## RbAg₃Te₂ in #12
r2SCAN+rVV10 results
net moment: 0.00 μB/atom

## Cs₂TiGe₃O₉ in #176
r2SCAN+rVV10 results
net moment: 0.00 μB/atom

## Ca₄Bi₃ in #220
r2SCAN+rVV10 results
net moment: 0.00 μB/atom

## BaRu₄Sb₁₂ in #204
DFT (r2SCAN) results
net moment: 0.00 μB/atom

## Fe₁₃Co₂ in #12
DFT (r2SCAN) results
net moment: 2.53 μB/atom

## TaCuSi in #62
DFT (r2SCAN) results
net moment: 0.00 μB/atom

## LaIrPdGe₂ in #129
DFT (r2SCAN) results
net moment: 0.00 μB/atom

## RbNa₃Ag₈ in #160
DFT (r2SCAN) results
net moment: 0.00 μB/atom

## TaNb2Ga in Cmmm
DFT (r2SCAN) results
net moment: 0.00 μB/atom

## Sc₄Zn₃Ga in #166
DFT (r2SCAN) results
net moment: 0.00 μB/atom

## CeNiAl in #189
DFT (r2SCAN) results
net moment: 0.00 μB/atom

## AgZnInSe₃ in #9
r2SCAN+rVV10 results
net moment: 0.00 μB/atom

## Mg₂HgZnS₄ in #121
r2SCAN+rVV10 results
net moment: 0.00 μB/atom

## Pb₃Mg₃(TeO₆)(PO₄)₂ in #150
r2SCANh results
net moment: 0.00 μB/atom

## Er₂O₂Te in #139
DFT (r2SCAN) results
remark: 4f moments left out
net moment: 0.00 μB/atom

## TmTa₃C₄ in #65
DFT (r2SCAN) results
remark: 4f moments left out
net moment: 0.00 μB/atom